First-principles data

We ran r²SCAN+rVV10 on the reaction Ru(tmm)(CO)3 → Ru(tmm)(CO)3* (between the inhibitors; Ru(tmm)(CO)3 = tricarbonyl(trimethylenemethane)ruthenium) at a full inhibitor layer of (dimethylamino)dimethyl(octyl)silane (bound by SiMe2(nOct)(NMe2) → SiC12H28N* + ½ H2; 1.9 per nm²), less one molecule per cell, on clean Ru(0001) (supercell area of 1.57 nm²) (remark: not checked against measurements; the reference layer relaxed to a lower form; the top may be a constrained point on the way into the layer) and found that its transition-state energy (relative to the separated reactants) is -0.41 eV and its activation barrier (from the adsorbed state) is 0.09 eV.

When dimethylbis(methylcyclopentadienyl)hafnium adsorbed on a full inhibitor layer of acetylacetone (enol) (bound by Hacac + OH* → C5H7O2* + H2O; 3.3 per nm²) on amorphous HfO₂ film surface with an areal OH density of 6.7/nm² (1.19 nm² surface unit cell, gas-phase pressure of 10 Pa) is calculated with transition-state theory on ωB97M-V//r²SCAN+rVV10 (remark: not checked against measurements; one patch of a glass that a learned potential made; with estimated vibrations), the log10 of the equilibrium fractional coverage by the intact molecule, ignoring reactions (250 °C) is -7.4.

We ran optB88-vdW//r²SCAN+rVV10 on the reaction Ru(EtCp)2 → C14H17Ru* + H* (by C-H scission; Ru(EtCp)2 = bis(ethylcyclopentadienyl)ruthenium) at a full inhibitor layer of 1-hexene (bound by BuCHCH2 → C6H11* + ½ H2; 2.7 per nm²), less one molecule per cell, on bare Cu(111) (1.48 nm² cell) (remark: not checked against measurements; an unconfirmed saddle) and found that its transition-state energy (relative to the separated reactants) is 0.12 eV, its activation barrier (from the adsorbed state) is 1.54 eV and its shift of the transition-state energy by the inhibitor (inhibited less uninhibited surface, each at its best site) is -0.05 eV.

When the reaction RuO4 → RuO3* + O* (opening one of the surface's Si-Si bonds, with one of its O inserted into a bond of the surface) on Si(100)-(2×1), with one Cl on each dimer atom (1.18 nm² cell, gas at 10 Pa) is calculated with transition-state theory on optB88-vdW//r²SCAN+rVV10 (remark: r2SCAN+rVV10 missed its lab check on sticking probabilities; a higher saddle may lie on the way; a lower, reacted state exists; a structure isn't fully relaxed; the product isn't quite the equation's), the log10 of the reverse rate constant in s⁻¹ (250 °C) is 7.8.

We ran transition-state theory on optB88-vdW//r²SCAN+rVV10 on the reaction [C3H3N2]* + Ru(EtCp)2 → EtCp* + [C3H3N2]Ru(EtCp)* (Ru(EtCp)2 = bis(ethylcyclopentadienyl)ruthenium) at a full inhibitor layer of imidazole (bound by imidazole → C3H3N2* + ½ H2; 3.9 per nm²), less one molecule per cell, on bare TiN(100) (1.78 nm² cell, gas at 10 Pa) (remark: not checked against measurements; a lower path may exist; from a constrained structure, not a true saddle; the constraint may raise the top; the product can fall back, so it assumes a further step that takes 1 s; with estimated vibrations) and found that its log10 of the net rate per site in s⁻¹, ignoring competing reactions (150 °C) is -14.4, its log10 of the net rate per site in s⁻¹, ignoring competing reactions (250 °C) is -11.6 and its log10 of the net rate per site in s⁻¹, ignoring competing reactions (350 °C) is -10.2.

When WOCl4 adsorbed on a full inhibitor layer of butanethiol (bound by BuSH → C4H9S* + ½ H2; 6.1 per nm²) on clean W(110) (supercell area of 1.48 nm²) is calculated with r²SCAN+rVV10 (remark: not checked against measurements; the adsorbed precursor is ionized, so this holds only at about one per cell), the molecular adsorption energy (negative if bound) is -1.33 eV.

We ran transition-state theory on HSE06-D3(BJ)//r²SCAN+rVV10 on the reaction O-H* + Hf(MeCp)2Me(OMe) → O-Hf(MeCp)2(OMe)* + CH4 (Hf(MeCp)2Me(OMe) = methoxo(methyl)bis(methylcyclopentadienyl)hafnium) on α-cristobalite SiO₂(101) surface with a single-silanol density of 4.9 nm⁻² (1.63 nm² surface unit cell, gas-phase pressure of 10 Pa) (remark: r2SCAN+rVV10 missed its lab check on sticking probabilities; an upper limit; with estimated vibrations) and found that its log10 of the rate constant of the reaction from the adsorbed state in s⁻¹ (250 °C) is 2.2.

We ran transition-state theory on optB88-vdW//r²SCAN+rVV10 on tetrakis(dimethylamido)hafnium adsorbed on a full inhibitor layer of butanethiol (bound by BuSH → C4H9S* + ½ H2; 5.0 per nm²) on O-precovered Mo(110) (θ = 0.5 ML, threefold hollows, 2×1 structure) (1.82 nm² surface unit cell, gas-phase pressure of 10 Pa) (remark: not checked against measurements; with estimated vibrations) and found that its log10 of the equilibrium fractional coverage by the intact molecule, ignoring reactions (250 °C) is -7.0.

When trimethylindium adsorbed on a full inhibitor layer of (dimethylamino)trimethylsilane (bound by SiMe3(NMe2) + H* → SiC3H9* + C2H7N; 2.7 per nm²), less one molecule per cell, on amorphous Al₂O₃ film surface with an areal OH density of 7.2/nm² (supercell area of 1.11 nm²) is calculated with HSE06-D3(BJ)//r²SCAN+rVV10 (remark: not checked against measurements; one patch of a glass that a learned potential made; the slab has a lower form), the molecular adsorption energy (negative if bound) is -1.35 eV.

When the reaction O-H* + Ru(EtCp)2 → O-Ru(EtCp)* + EtCpH (Ru(EtCp)2 = bis(ethylcyclopentadienyl)ruthenium) at a full inhibitor layer of pyridine (bound by pyridine → C5H4N* + H*; 2.0 per nm²), less one molecule per cell, on a-MoO₃ surface (4.1 OH nm⁻²) representing the native oxide of molybdenum (1.46 nm² surface unit cell, gas-phase pressure of 10 Pa) is calculated with transition-state theory on rev-vdW-DF2//r²SCAN+rVV10 (remark: not checked against measurements; a structure isn't fully relaxed; from a constrained structure, not a true saddle; one patch of a glass that a learned potential made; with estimated vibrations), the log10 of the net rate per site in s⁻¹, ignoring competing reactions (150 °C) is -9.1, the log10 of the net rate per site in s⁻¹, ignoring competing reactions (250 °C) is -6.5 and the log10 of the net rate per site in s⁻¹, ignoring competing reactions (350 °C) is -4.8.

When the reaction N-H* + HfCp(NMe2)3 → N-Hf(C5H5)(NMe2)2* + HNMe2 (HfCp(NMe2)3 = (cyclopentadienyl)tris(dimethylamido)hafnium) at a full inhibitor layer of octylphosphonic acid (bound by OctPO3H2 + NH2* → PC8H18O3* + NH3; 4.3 per nm²) on amorphous Si₃N₄ surface with 4.3 NH₂ nm⁻² and 4.3 NH nm⁻² (1.16 nm² surface unit cell, gas-phase pressure of 10 Pa) is calculated with transition-state theory on HSE06-D3(BJ)//r²SCAN+rVV10 (remark: not checked against measurements; from a constrained structure, not a true saddle; its edge-sharing tetrahedra may be unusually reactive; one patch of a glass that a learned potential made; other bonds change too; the slab has a lower form; with estimated vibrations), the log10 of the rate constant of the reaction from the adsorbed state in s⁻¹ (250 °C) is -130.7.

We ran transition-state theory on r²SCAN+rVV10 on the reaction MoCl5 → MoCl5* (in which the surface's Si-Ge bond parts) on H-terminated Si₀.₅Ge₀.₅(100)-(2×1) (one H per dimer atom) (1.22 nm² surface unit cell, gas-phase pressure of 10 Pa) (remark: this method missed its lab check on sticking probabilities; a structure isn't fully relaxed; one random arrangement of the alloy; other bonds change too; with estimated vibrations) and found that its log10 of the prefactor of the reaction from the adsorbed state in s⁻¹ (250 °C) is 12.4 and its log10 of the rate constant of the reaction from the adsorbed state in s⁻¹ (250 °C) is 5.0.